Calculated properties

cubic FePtRhGe (No. 216) by DFT-LDA => density of states within about 0.2 eV of the Fermi level 1.451 states/eV per atom, mean Fermi velocity 2.188 10⁵ m/s, spin polarisation near the Fermi level -55.67 %, largest spin moment on one atom 2.680 μB
tetragonal YCdCu (No. 107), cell parameters taken from YAgCu by r²SCAN+SOC => density of states within about 0.2 eV of the Fermi level 0.511 states/eV per atom, mean Fermi velocity 4.430 10⁵ m/s
orthorhombic TaAgAl (No. 74) by r²SCAN => density of states within about 0.2 eV of the Fermi level 0.472 states/eV per atom
AuCa (Cmcm) by DFT-LDA => density of states within about 0.2 eV of the Fermi level 0.537 states/eV per atom
tetragonal In4SnSb (No. 123) by HISS+SOC => density of states within about 0.2 eV of the Fermi level 0.500 states/eV per atom
tetragonal SrNi2As2 (No. 139) by WC => density of states within about 0.2 eV of the Fermi level 0.546 states/eV per atom
V5In (Cmmm) by GGA-PBEsol => density of states within about 0.2 eV of the Fermi level 0.810 states/eV per atom, Drude plasma energy (mean over directions) 3.331 eV, resistivity times mean free path, ρλ (mean over directions) 13.14 10⁻¹⁶ Ω m²
hexagonal Ni3Au2Bi (No. 187) by HSE => density of states within about 0.2 eV of the Fermi level 0.487 states/eV per atom